DFT results

crystal; symmetry; system; method; CBM depth below vacuum [eV]
CaO3; -; (010) thin film, roughly 9 Å in thickness, outermost O sites occupied by Se; r²SCAN; 4.0
half-Heusler TiRhSb(110); #216; 8.6 Å thick layer; GGA-PBEsol; 4.1